Calculated properties

formula	space group	functional	remark	result
orthorhombic BaCdMgTe3	Cmcm	PBEsol	-	hole mass (harmonic mean over directions) 0.493 m_e; shear modulus (Hill average) 14.02 GPa; Young's modulus (Hill average) 36.91 GPa; Poisson's ratio (Hill average) 0.317; longitudinal speed of sound in a polycrystal 2.994 km/s
orthorhombic In4SOTe4	Imm2	BEEF-vdW	doubtful	hole mass (harmonic mean over directions) 0.246 m_e
trigonal NaLiBe2Sb2	P-3m1	PBEsol	-	hole mass (harmonic mean over directions) 0.299 m_e; shear modulus (Hill average) 24.55 GPa; Young's modulus (Hill average) 60.82 GPa; elastic constant C11 122.5 GPa; elastic constant C12 23.67 GPa
GaSc2AlN4	Pmmm	rev-vdW-DF2	-	hole mass (harmonic mean over directions) 0.290 m_e